First-principles data

r²SCAN+U and HSE06 gives Sr2CrWO6 (P21/c) a band center of the strongest IR absorption of 609 cm⁻¹, an intensity of the strongest IR band of 1930 km/mol, a total infrared intensity of 12270 km/mol and a frequency of the highest polar LO mode of 764 cm⁻¹.
DFT (r2SCAN) gives orthorhombic AgCuS (silver copper sulfide) (Pnma, #62) a band center of the strongest IR absorption of 262 cm⁻¹, an intensity of the strongest IR band of 126 km/mol, a total infrared intensity of 333 km/mol and a frequency of the highest polar LO mode of 337 cm⁻¹.
r²SCAN+rVV10 and r²SCAN predicts that monoclinic MgPSeS2 (C2/m, #12) has a band center of the strongest IR absorption of 566 cm⁻¹, an intensity of the strongest IR band of 357 km/mol, a total infrared intensity of 1566 km/mol and a frequency of the highest polar LO mode of 593 cm⁻¹.
DFT (r2SCAN) predicts that Ge3O4 (P42/mbc) has a band center of the strongest IR absorption of 450 cm⁻¹, an intensity of the strongest IR band of 2018 km/mol, a total infrared intensity of 6237 km/mol and a frequency of the highest polar LO mode of 680 cm⁻¹.
DFT (r2SCAN) gives rhombohedral K3Cu(CN)4 (potassium tetracyanocuprate(I)) (R3c, #161) a band center of the strongest IR absorption of 2113 cm⁻¹, an intensity of the strongest IR band of 853 km/mol, a total infrared intensity of 2189 km/mol and a frequency of the highest polar LO mode of 2143 cm⁻¹.
r²SCAN and HSE06 gives triclinic NaCu(IO3)3 (P-1, #2) a band center of the strongest IR absorption of 718 cm⁻¹, an intensity of the strongest IR band of 1225 km/mol, a total infrared intensity of 7454 km/mol and a frequency of the highest polar LO mode of 848 cm⁻¹.
DFT (r2SCAN) gives orthorhombic Y2BeO4 (Pnma, #62) a band center of the strongest IR absorption of 317 cm⁻¹, an intensity of the strongest IR band of 999 km/mol, a total infrared intensity of 5763 km/mol and a frequency of the highest polar LO mode of 1091 cm⁻¹.
r²SCAN+rVV10 and r²SCAN predicts that monoclinic C4H4O4N2 (P21/c, #14) has a band center of the strongest IR absorption of 1345 cm⁻¹, an intensity of the strongest IR band of 1122 km/mol, a total infrared intensity of 4262 km/mol and a frequency of the highest polar LO mode of 3229 cm⁻¹.
r²SCAN+U and HSE06 gives LaNiTeO6 (C2) a band center of the strongest IR absorption of 524 cm⁻¹, an intensity of the strongest IR band of 1118 km/mol, a total infrared intensity of 6420 km/mol and a frequency of the highest polar LO mode of 741 cm⁻¹.
r²SCAN+U and HSE06 gives SrNi3(CO3)4 (R32) a band center of the strongest IR absorption of 1390 cm⁻¹, an intensity of the strongest IR band of 7652 km/mol, a total infrared intensity of 15846 km/mol and a frequency of the highest polar LO mode of 1619 cm⁻¹.
DFT (r2SCAN) predicts that orthorhombic LiLa4CuO8 (Cmmm, #65) has a band center of the strongest IR absorption of 284 cm⁻¹, an intensity of the strongest IR band of 2302 km/mol, a total infrared intensity of 11296 km/mol and a frequency of the highest polar LO mode of 733 cm⁻¹.
r²SCAN and HSE06 gives monoclinic Ag2Cr2GeS6 (C2/m, #12) a band center of the strongest IR absorption of 305 cm⁻¹, an intensity of the strongest IR band of 651 km/mol, a total infrared intensity of 2527 km/mol and a frequency of the highest polar LO mode of 413 cm⁻¹.
r²SCAN+rVV10 and r²SCAN predicts that monoclinic LiGaBr4 (lithium tetrabromogallate) (P21/c, #14) has a band center of the strongest IR absorption of 276 cm⁻¹, an intensity of the strongest IR band of 172 km/mol, a total infrared intensity of 1012 km/mol and a frequency of the highest polar LO mode of 313 cm⁻¹.
DFT (r2SCAN) gives spinel Y2ZnS4 a band center of the strongest IR absorption of 200 cm⁻¹, an intensity of the strongest IR band of 1602 km/mol, a total infrared intensity of 3551 km/mol and a frequency of the highest polar LO mode of 345 cm⁻¹.
DFT (r2SCAN) predicts that tetragonal Cu2GaAlSe4 (I-4, #82) has a band center of the strongest IR absorption of 348 cm⁻¹, an intensity of the strongest IR band of 602 km/mol, a total infrared intensity of 1566 km/mol and a frequency of the highest polar LO mode of 366 cm⁻¹.
r²SCAN+rVV10 and r²SCAN gives tetragonal Sr2CaAsN (P4/mmm, #123) a band center of the strongest IR absorption of 313 cm⁻¹, an intensity of the strongest IR band of 2619 km/mol, a total infrared intensity of 5162 km/mol and a frequency of the highest polar LO mode of 424 cm⁻¹.
DFT (r2SCAN) gives monoclinic Sr2InF7 (P21/c, #14) a band center of the strongest IR absorption of 251 cm⁻¹, an intensity of the strongest IR band of 315 km/mol, a total infrared intensity of 2165 km/mol and a frequency of the highest polar LO mode of 481 cm⁻¹.
r²SCAN+U and PBEsol+U gives monoclinic LuNiO3 (lutetium nickelate) (P21/c, #14) a band center of the strongest IR absorption of 505 cm⁻¹, an intensity of the strongest IR band of 430 km/mol, a total infrared intensity of 3465 km/mol and a frequency of the highest polar LO mode of 620 cm⁻¹.
DFT (r2SCAN) predicts that monoclinic SrTiSiO5 (C2/c, #15) has a band center of the strongest IR absorption of 73 cm⁻¹, an intensity of the strongest IR band of 2688 km/mol, a total infrared intensity of 11902 km/mol and a frequency of the highest polar LO mode of 983 cm⁻¹.
r²SCAN+rVV10 and r²SCAN predicts that KPrSiS4 (P21) has a band center of the strongest IR absorption of 567 cm⁻¹, an intensity of the strongest IR band of 507 km/mol, a total infrared intensity of 2234 km/mol and a frequency of the highest polar LO mode of 596 cm⁻¹.
DFT (r2SCAN) gives rhombohedral Ba3Dy4O9 (R32, #155) a band center of the strongest IR absorption of 239 cm⁻¹, an intensity of the strongest IR band of 3216 km/mol, a total infrared intensity of 12651 km/mol and a frequency of the highest polar LO mode of 672 cm⁻¹.
DFT (r2SCAN) gives cubic ScNiAs (F-43m, #216) a band center of the strongest IR absorption of 267 cm⁻¹, an intensity of the strongest IR band of 549 km/mol, a total infrared intensity of 669 km/mol and a frequency of the highest polar LO mode of 290 cm⁻¹.
r²SCAN+U and HSE06 gives La2MnTiO6 (P21/c) a band center of the strongest IR absorption of 355 cm⁻¹, an intensity of the strongest IR band of 1250 km/mol, a total infrared intensity of 11953 km/mol and a frequency of the highest polar LO mode of 666 cm⁻¹.
r²SCAN+rVV10 and r²SCAN predicts that orthorhombic BaAu2SnS4 (C2221, #20) has a band center of the strongest IR absorption of 321 cm⁻¹, an intensity of the strongest IR band of 250 km/mol, a total infrared intensity of 1525 km/mol and a frequency of the highest polar LO mode of 353 cm⁻¹.
DFT (r2SCAN) predicts that RbY3F10 (Fm-3m) has a band center of the strongest IR absorption of 291 cm⁻¹, an intensity of the strongest IR band of 1173 km/mol, a total infrared intensity of 4141 km/mol and a frequency of the highest polar LO mode of 543 cm⁻¹.
DFT (r2SCAN) predicts that monoclinic SiO2 (silica) (Cm, #8) has a band center of the strongest IR absorption of 1093 cm⁻¹, an intensity of the strongest IR band of 553 km/mol, a total infrared intensity of 2346 km/mol and a frequency of the highest polar LO mode of 1259 cm⁻¹.
DFT (r2SCAN) gives monoclinic Ag2HgSiSeS3 (Cm, #8) a band center of the strongest IR absorption of 472 cm⁻¹, an intensity of the strongest IR band of 804 km/mol, a total infrared intensity of 2628 km/mol and a frequency of the highest polar LO mode of 523 cm⁻¹.
r²SCAN+U and HSE06 predicts that monoclinic MgV4O8 (Pm, #6) has a band center of the strongest IR absorption of 241 cm⁻¹, an intensity of the strongest IR band of 2811 km/mol, a total infrared intensity of 16119 km/mol and a frequency of the highest polar LO mode of 797 cm⁻¹.
DFT (r2SCAN) predicts that hexagonal Cs2NaC6N9 (P63/m, #176) has a band center of the strongest IR absorption of 2246 cm⁻¹, an intensity of the strongest IR band of 6125 km/mol, a total infrared intensity of 8029 km/mol and a frequency of the highest polar LO mode of 2314 cm⁻¹.
r²SCAN+U and HSE06 gives Ca(VO)2(PO4)2 (Fdd2) a band center of the strongest IR absorption of 792 cm⁻¹, an intensity of the strongest IR band of 2430 km/mol, a total infrared intensity of 15615 km/mol and a frequency of the highest polar LO mode of 1159 cm⁻¹.
r²SCAN+U and HSE06 predicts that cubic CaCu3Cr2Sb2O12 (Pn-3, #201) has a band center of the strongest IR absorption of 527 cm⁻¹, an intensity of the strongest IR band of 5176 km/mol, a total infrared intensity of 14477 km/mol and a frequency of the highest polar LO mode of 748 cm⁻¹.
DFT (r2SCAN) predicts that Mg2ZnBN3 (P63/mmc) has a band center of the strongest IR absorption of 1802 cm⁻¹, an intensity of the strongest IR band of 1682 km/mol, a total infrared intensity of 5283 km/mol and a frequency of the highest polar LO mode of 1868 cm⁻¹.